Calculated properties

compound; symmetry; case; functional; remark; substitutional energy [eV]
tetragonal Al5CuMoTa; P4/mmm; point defect Ge_Al (next to 6 Al, 2 Cu, 2 Mo and 2 Ta), 1 out of 20; PBEsol; -; -0.12
tetragonal ordered Mg0.5Cd0.25Zn0.25O; P4mm; point defect P_O (next to 1 Cd, 1 Mg and 4 Zn), 1 out of 16; MACE-MPA-0+D3(BJ) (machine-learned potential); -; 3.72
tetragonal InKTe2; I4/mcm; point defect Cd_In, 1 out of 8; r2SCAN; doubtful: it includes the strain energy of another functional's geometry; 1.06
trigonal NiCrSe2; P-3m1; point defect S_Se, 1 out of 18; PBEsol; -; -0.50
trigonal TiSiC2; P3m1; point defect Bi_Ti (site 3 of 3), 1 out of 9; PBEsol; -; 3.95
Si4Ge3Sn; P3m1; As substituting for Ge (site 1 of 3), 1 in 12; r2SCAN; -; 0.53
orthorhombic ordered In0.5Al0.5P0.5Sb0.5; Pmm2; point defect Si_P, 1 out of 8; r2SCAN+D3(BJ); doubtful: it includes the strain energy of another functional's geometry; 1.60
rhombohedral HgSe; R3m; point defect As_Se, (111)-oriented, in-plane biaxial strain of -1.2%, 1 of 16 sites doped; AM05; -; 1.04